Computed values

monoclinic SnS₂ (tin sulfide) (space group P2₁/c) by r2SCAN meta-GGA => effective mass of electrons 0.34 m_e
Mg2CdZnTe4 (space group Cm), -1% uniaxial strain along [001] by HSE06 hybrid DFT => effective mass of electrons 0.16 m_e
tetragonal CsRbH₂Cl₄ (space group I422), at 1.5 GPa by DFT-LDA => effective mass of electrons 0.41 m_e
C4H8N3O4As (space group P1) by rVV10 (remark: doubtful) => effective mass of electrons 4.56 m_e
triclinic C₆H₁₁NO₂ (space group P1̄), +1.5% uniaxial strain along [010] by rVV10 (remark: doubtful: a label or description may not fit the structure that was computed) => effective mass of electrons 2.67 m_e
rhombohedral ScTlS₂ (scandium thallium sulfide) (space group R3̄m) by DFT (PBEsol) => effective mass of electrons 0.87 m_e
chalcopyrite CdSiP₂, -0.8% uniaxial strain along [110] by vdW-DF-cx => effective mass of electrons 0.34 m_e
NiAs-type MgTe (space group P6₃/mmc), +3% biaxial strain in the (0001) plane by M06-SX => effective mass of electrons 0.27 m_e